Computed values

At the DFT-r2SCAN level, LaRuGe (lanthanum ruthenium germanide) in P4/nmm (at the r2SCAN equilibrium geometry) shows a ballistic conductance per area (across the (001) plane) of 0.495 ×10¹⁵ S/m², a ballistic conductance per area (across the (100) plane) of 0.424 ×10¹⁵ S/m², a ballistic conductance per area (across the (110) plane) of 0.434 ×10¹⁵ S/m², a ballistic conductance per area (across the (101) plane) of 0.474 ×10¹⁵ S/m² and a ballistic conductance per area (across the (111) plane) of 0.456 ×10¹⁵ S/m². At the LAK level, alpha-BaAl2Ge2 (r²SCAN meta-GGA geometry, axes labelled c, a, b from longest to shortest) (remark: its Fermi surface is small, so slight doping could change this greatly) shows a ballistic conductance per area (across the (111) plane) of 0.0230 ×10¹⁵ S/m². According to DFT-r2SCAN, Pd5TlSe (palladium thallium selenide) in P4/mmm (at the r2SCAN equilibrium geometry) has a ballistic conductance per area (across the (001) plane) of 0.365 ×10¹⁵ S/m², a ballistic conductance per area (across the (100) plane) of 0.357 ×10¹⁵ S/m², a ballistic conductance per area (across the (110) plane) of 0.400 ×10¹⁵ S/m², a ballistic conductance per area (across the (101) plane) of 0.382 ×10¹⁵ S/m² and a ballistic conductance per area (across the (111) plane) of 0.398 ×10¹⁵ S/m². At the DFT-HSE06 level, Pd2B (palladium boride) in Pnnm (r2SCAN-optimized geometry with lattice parameters c < a < b) shows a ballistic conductance per area (across the (111) plane) of 0.539 ×10¹⁵ S/m². According to DFT-PBEsol, LuRuGe in Pnma (r2SCAN structure, axes b < a < c) has a ballistic conductance per area (across the (111) plane) of 0.559 ×10¹⁵ S/m². According to r2SCAN + SOC, Nb4CoP in P4/mcc (r2SCAN structure) has a ballistic conductance per area (across the (001) plane) of 0.362 ×10¹⁵ S/m², a ballistic conductance per area (across the (100) plane) of 0.320 ×10¹⁵ S/m², a ballistic conductance per area (across the (110) plane) of 0.331 ×10¹⁵ S/m², a ballistic conductance per area (across the (101) plane) of 0.358 ×10¹⁵ S/m² and a ballistic conductance per area (across the (111) plane) of 0.355 ×10¹⁵ S/m². At the TASK level, ZrAu3 intermetallic in Pmmn (a < b setting) (remark: not checked against measurements) shows a ballistic conductance per area (across the (001) plane) of 0.416 ×10¹⁵ S/m², a ballistic conductance per area (across the (100) plane) of 0.490 ×10¹⁵ S/m², a ballistic conductance per area (across the (010) plane) of 0.709 ×10¹⁵ S/m², a ballistic conductance per area (across the (110) plane) of 0.557 ×10¹⁵ S/m², a ballistic conductance per area (across the (101) plane) of 0.484 ×10¹⁵ S/m² and a ballistic conductance per area (across the (011) plane) of 0.561 ×10¹⁵ S/m². At the r2SCAN + SOC level, Pd3B (palladium boride) in Pnma (r2SCAN-optimized geometry with lattice parameters c < a < b) shows a ballistic conductance per area (across the (001) plane) of 0.593 ×10¹⁵ S/m², a ballistic conductance per area (across the (100) plane) of 0.434 ×10¹⁵ S/m², a ballistic conductance per area (across the (010) plane) of 0.587 ×10¹⁵ S/m², a ballistic conductance per area (across the (110) plane) of 0.512 ×10¹⁵ S/m², a ballistic conductance per area (across the (101) plane) of 0.543 ×10¹⁵ S/m² and a ballistic conductance per area (across the (011) plane) of 0.614 ×10¹⁵ S/m². At the DFT-HSE06 level, ZrIn2 intermetallic in I41/amd (at the r2SCAN equilibrium geometry) shows a ballistic conductance per area (across the (001) plane) of 0.254 ×10¹⁵ S/m², a ballistic conductance per area (across the (100) plane) of 0.326 ×10¹⁵ S/m², a ballistic conductance per area (across the (110) plane) of 0.328 ×10¹⁵ S/m², a ballistic conductance per area (across the (101) plane) of 0.323 ×10¹⁵ S/m² and a ballistic conductance per area (across the (111) plane) of 0.327 ×10¹⁵ S/m². According to DFT-r2SCAN, Zr2CuGe4 (zirconium copper germanide) in Cmcm (r2SCAN-optimized geometry with lattice parameters c < a < b) has a ballistic conductance per area (across the (111) plane) of 0.349 ×10¹⁵ S/m². At the DFT-HSE06 level, ScNi2Si2 (scandium nickel silicide) in I4/mmm (remark: not checked against measurements) shows a ballistic conductance per area (across the (001) plane) of 1.01 ×10¹⁵ S/m², a ballistic conductance per area (across the (100) plane) of 0.711 ×10¹⁵ S/m², a ballistic conductance per area (across the (110) plane) of 0.674 ×10¹⁵ S/m², a ballistic conductance per area (across the (101) plane) of 0.769 ×10¹⁵ S/m², a ballistic conductance per area (across the (111) plane) of 0.705 ×10¹⁵ S/m² and a ballistic conductance per area (mean over all planes) of 0.823 ×10¹⁵ S/m². According to DFT-PBEsol, Hf3P2 in Pnma (r2SCAN structure, axes b < c < a) has a ballistic conductance per area (across the (111) plane) of 0.264 ×10¹⁵ S/m². According to r2SCAN + SOC, LuCu2Si2 (lutetium copper silicide) in I4/mmm (at the r2SCAN equilibrium geometry) has a ballistic conductance per area (across the (001) plane) of 0.391 ×10¹⁵ S/m², a ballistic conductance per area (across the (100) plane) of 0.422 ×10¹⁵ S/m², a ballistic conductance per area (across the (110) plane) of 0.403 ×10¹⁵ S/m², a ballistic conductance per area (across the (101) plane) of 0.422 ×10¹⁵ S/m² and a ballistic conductance per area (across the (111) plane) of 0.404 ×10¹⁵ S/m². According to DFT-PBEsol, L10 TiGa in P4/mmm (at the r2SCAN equilibrium geometry) has a ballistic conductance per area (across the (001) plane) of 0.639 ×10¹⁵ S/m², a ballistic conductance per area (across the (100) plane) of 0.797 ×10¹⁵ S/m², a ballistic conductance per area (across the (110) plane) of 0.856 ×10¹⁵ S/m², a ballistic conductance per area (across the (101) plane) of 0.773 ×10¹⁵ S/m² and a ballistic conductance per area (across the (111) plane) of 0.835 ×10¹⁵ S/m². At the DFT-PBEsol level, Mg2Pb in Pnma (r2SCAN structure, axes b < a < c) shows a ballistic conductance per area (across the (111) plane) of 0.342 ×10¹⁵ S/m². According to LAK, LuNiB4 (lutetium nickel boride) in Pbam (r2SCAN-optimized geometry with lattice parameters c < a < b) has a ballistic conductance per area (across the (001) plane) of 0.587 ×10¹⁵ S/m², a ballistic conductance per area (across the (100) plane) of 0.416 ×10¹⁵ S/m², a ballistic conductance per area (across the (010) plane) of 0.300 ×10¹⁵ S/m², a ballistic conductance per area (across the (110) plane) of 0.387 ×10¹⁵ S/m², a ballistic conductance per area (across the (101) plane) of 0.551 ×10¹⁵ S/m² and a ballistic conductance per area (across the (011) plane) of 0.573 ×10¹⁵ S/m². At the DFT-r2SCAN level, Ca5Ir intermetallic in Pnma (r2SCAN-optimized geometry with lattice parameters c < a < b) shows a ballistic conductance per area (across the (111) plane) of 0.248 ×10¹⁵ S/m². At the DFT-HSE06 level, rock-salt YS (remark: not checked against measurements) shows a ballistic conductance per area (across the (001) plane) of 0.702 ×10¹⁵ S/m², a ballistic conductance per area (across the (110) plane) of 0.757 ×10¹⁵ S/m², a ballistic conductance per area (across the (111) plane) of 0.777 ×10¹⁵ S/m² and a ballistic conductance per area (mean over all planes) of 0.747 ×10¹⁵ S/m². At the DFT-r2SCAN level, Hf2Ni2Sn intermetallic in P4/mbm (at the r2SCAN equilibrium geometry) shows a ballistic conductance per area (across the (001) plane) of 0.701 ×10¹⁵ S/m², a ballistic conductance per area (across the (100) plane) of 0.257 ×10¹⁵ S/m², a ballistic conductance per area (across the (110) plane) of 0.247 ×10¹⁵ S/m², a ballistic conductance per area (across the (101) plane) of 0.648 ×10¹⁵ S/m² and a ballistic conductance per area (across the (111) plane) of 0.607 ×10¹⁵ S/m². According to DFT-PBEsol, Sr2GeN2 in Cmce (structure optimized with r2SCAN, axes chosen so that c > b > a) (remark: its Fermi surface is small, so slight doping could change this greatly) has a ballistic conductance per area (across the (001) plane) of 0.0223 ×10¹⁵ S/m², a ballistic conductance per area (across the (100) plane) of 0.0341 ×10¹⁵ S/m², a ballistic conductance per area (across the (010) plane) of 0.00973 ×10¹⁵ S/m², a ballistic conductance per area (across the (110) plane) of 0.0312 ×10¹⁵ S/m², a ballistic conductance per area (across the (101) plane) of 0.0328 ×10¹⁵ S/m² and a ballistic conductance per area (across the (011) plane) of 0.0176 ×10¹⁵ S/m². At the DFT-HSE06 level, ThSi2-type YSi2 in I41/amd (r2SCAN structure) shows a ballistic conductance per area (across the (001) plane) of 0.644 ×10¹⁵ S/m², a ballistic conductance per area (across the (100) plane) of 0.530 ×10¹⁵ S/m², a ballistic conductance per area (across the (110) plane) of 0.561 ×10¹⁵ S/m², a ballistic conductance per area (across the (101) plane) of 0.546 ×10¹⁵ S/m² and a ballistic conductance per area (across the (111) plane) of 0.569 ×10¹⁵ S/m². According to LAK, YCo2Si2 (yttrium cobalt silicide) in I4/mmm (remark: not checked against measurements) has a ballistic conductance per area (across the (001) plane) of 0.590 ×10¹⁵ S/m², a ballistic conductance per area (across the (100) plane) of 0.397 ×10¹⁵ S/m², a ballistic conductance per area (across the (110) plane) of 0.381 ×10¹⁵ S/m², a ballistic conductance per area (across the (101) plane) of 0.432 ×10¹⁵ S/m², a ballistic conductance per area (across the (111) plane) of 0.407 ×10¹⁵ S/m² and a ballistic conductance per area (mean over all planes) of 0.468 ×10¹⁵ S/m². According to DFT-HSE06, CaRu2P2 in I4/mmm (r2SCAN structure) has a ballistic conductance per area (across the (001) plane) of 0.469 ×10¹⁵ S/m², a ballistic conductance per area (across the (100) plane) of 0.370 ×10¹⁵ S/m², a ballistic conductance per area (across the (110) plane) of 0.351 ×10¹⁵ S/m², a ballistic conductance per area (across the (101) plane) of 0.384 ×10¹⁵ S/m² and a ballistic conductance per area (across the (111) plane) of 0.362 ×10¹⁵ S/m². According to DFT-PBEsol, IrSn4 intermetallic in I41/acd (at the r2SCAN equilibrium geometry) has a ballistic conductance per area (across the (001) plane) of 0.285 ×10¹⁵ S/m², a ballistic conductance per area (across the (100) plane) of 0.335 ×10¹⁵ S/m², a ballistic conductance per area (across the (110) plane) of 0.343 ×10¹⁵ S/m², a ballistic conductance per area (across the (101) plane) of 0.338 ×10¹⁵ S/m² and a ballistic conductance per area (across the (111) plane) of 0.343 ×10¹⁵ S/m². At the DFT-PBEsol level, Au2Ga in Cmc21 (r2SCAN structure, axes a < c < b) shows a ballistic conductance per area (across the (111) plane) of 0.312 ×10¹⁵ S/m². According to r2SCAN + SOC, AuIn2 in Fm-3m (remark: not checked against measurements) has a ballistic conductance per area (across the (001) plane) of 0.639 ×10¹⁵ S/m², a ballistic conductance per area (across the (110) plane) of 0.642 ×10¹⁵ S/m², a ballistic conductance per area (across the (111) plane) of 0.667 ×10¹⁵ S/m² and a ballistic conductance per area (mean over all planes) of 0.649 ×10¹⁵ S/m². According to LAK, YCo2B2 (yttrium cobalt boride) in I4/mmm (remark: not checked against measurements) has a ballistic conductance per area (across the (001) plane) of 0.664 ×10¹⁵ S/m², a ballistic conductance per area (across the (100) plane) of 0.443 ×10¹⁵ S/m², a ballistic conductance per area (across the (110) plane) of 0.490 ×10¹⁵ S/m², a ballistic conductance per area (across the (101) plane) of 0.489 ×10¹⁵ S/m², a ballistic conductance per area (across the (111) plane) of 0.496 ×10¹⁵ S/m² and a ballistic conductance per area (mean over all planes) of 0.529 ×10¹⁵ S/m². According to DFT-r2SCAN, B2 MgAg in Pm-3m (remark: not checked against measurements) has a ballistic conductance per area (across the (001) plane) of 0.792 ×10¹⁵ S/m², a ballistic conductance per area (across the (110) plane) of 0.799 ×10¹⁵ S/m², a ballistic conductance per area (across the (111) plane) of 0.850 ×10¹⁵ S/m² and a ballistic conductance per area (mean over all planes) of 0.812 ×10¹⁵ S/m². According to DFT-HSE06, vulcanite CuTe in Pmmn (r2SCAN structure, axes a < b < c) (remark: without dispersion, so weakly bound layers or chains may lie too far apart; the lattice has imaginary phonons at 295 K in one or more functionals) has a ballistic conductance per area (across the (111) plane) of 0.604 ×10¹⁵ S/m². At the r2SCAN + SOC level, Sc2Pt3Si2 (scandium platinum silicide) in Pbam (r2SCAN-optimized geometry with lattice parameters c < a < b) shows a ballistic conductance per area (across the (111) plane) of 0.159 ×10¹⁵ S/m². At the DFT-PBEsol level, B2 ScAu (at the r2SCAN equilibrium geometry) (remark: the lattice has imaginary phonons at 295 K in one or more functionals) shows a ballistic conductance per area (across the (001) plane) of 0.720 ×10¹⁵ S/m², a ballistic conductance per area (across the (110) plane) of 0.818 ×10¹⁵ S/m² and a ballistic conductance per area (across the (111) plane) of 0.872 ×10¹⁵ S/m². At the LAK level, Rb3Au7 intermetallic in Cmmm (after r2SCAN structural relaxation, unit cell with a < c < b) shows a ballistic conductance per area (across the (111) plane) of 0.220 ×10¹⁵ S/m².